With r2SCAN meta-GGA, we obtain for a (001)-oriented surface of CrW (space group P4/nmm, #129) (18.0 Å film) a vacuum work function of 4.3 eV.
With r2SCAN meta-GGA, we obtain for a (010)-oriented surface of Sn5Sr (space group Immm, #71) (13.9 Å film) (remark: doubtful: the k-mesh, or the interpolation on it, may be too coarse) a vacuum work function of 3.9 eV.